beta-gallium oxide (C2/m, no. 12), substitutional cadmium impurity at the gallium site, charge +1, spin 1, on the Ga site with 6 O at a mean 2.00 Å, about Cs symmetry, nucleus: Ga with 6 O at 1.93 to 2.04 Å, 2.01 Å from the atom with the most spin, mean of 2 alike by DD-PBE0 on HSE06 geometries => quadrupole coupling eQVzz/h of ⁶⁹Ga 10.5 MHz, net spin on the atom (in its Voronoi cell) -0.005 electrons
gallium nitride, interstitial molybdenum atom, charge +3, spin 3/2, about Cs symmetry, nucleus: Ga with 4 N at 1.94 to 1.96 Å, 3.89 Å from the atom with the most spin by r2SCAN on HSE06 geometries => quadrupole coupling eQVzz/h of ⁶⁹Ga 10.4 MHz, net spin on the atom (in its Voronoi cell) 0.013 electrons